We ran LDA on Ba2NiIr (space group Amm2, orthorhombic) and found that its bulk modulus K is 47 GPa.
When Fe12Rh (space group R-3, rhombohedral) is calculated with r²SCAN, the lowest formation energy of an AB + BA antisite defect pair is -0.58 eV.
We ran r²SCAN+U on Mn24Si8O32BrF15 (space group P1) and found that its maximum magnetic moment on an individual atom is 4.24 μB, its net magnetization is 0.00 T and its FM stabilisation energy against the most favourable competing order is -23 meV per magnetic atom.
When CoHf7Zr8O32 (space group I-42m, tetragonal) is calculated with r²SCAN, the formation energy is -3.5 eV per atom.
We ran r²SCAN on Sc3Hf2Sb3 (space group Cmcm, orthorhombic) and found that its G is 42 GPa and its modulus of elasticity in tension is 106 GPa.
We ran r²SCAN+rVV10 on CoHF3 (space group P21/c, monoclinic) and found that its magnetic moment per atom is 0.0 Bohr magnetons per atom.
When a (01-15) slab of rhombohedral GeTe is calculated with r²SCAN+rVV10, the specific surface energy is 0.4 J m-2.
We ran r²SCAN on a (1 0 1) slab of WPd3 (space group I4/mmm, tetragonal) and found that its specific surface energy is 2.3 J m-2.
We ran r²SCAN on Dy3GaSe2 (space group Immm, orthorhombic) and found that its mean atomic volume is 24 Å^3/atom.
When In16As16O (space group Pm, monoclinic) (NM calculation) is calculated with r²SCAN, the computed E_gap is 0.1 eV.
We ran r²SCAN on the (113) surface of Sr3W2O9 (space group C2/c) and found that its specific surface energy is 0.6 J m-2.
When a (1 1 0) slab of Y2PdIn (space group Fm-3m, cubic) is calculated with r²SCAN, the specific surface energy is 0.9 J m-2.